DFT results

formula  case  method  remark  energy change of the surface reaction, each species adsorbed on its own [eV]
reaction Si2H6* → 2 SiH3* on Si-terminated Mo3Si(110) precovered with 7.4 Br per nm²  lateral cell area: 1.35 nm²  RPBE//rev-vdW-DF2  not checked against measurements; the layer rearranges into a higher form than its reference, and a lower one may exist; an adsorbed state may be short-lived  2.08
dissociation of adsorbed CH3CHCH2 into adsorbed CH2CHCH2 and H on CO-precovered Ir(211) (7.3 CO per nm²)  lateral cell area: 1.09 nm²  rev-vdW-DF2  not checked against measurements; the layer rearranges into a higher form than its reference, and a lower one may exist; the layer rearranges into a lower form than its reference; the layer has a lower arrangement that the search missed  -0.26